DFT results

Task: estimate the DFT-LDA result for Zr2TeS (Pmc21) (remark: doubtful: the cell and its end members may not have kept one structure).
Answer: ΔH_mix relative to ZrTe (Pnma) and ZrS (Pnma) 167.8 meV/atom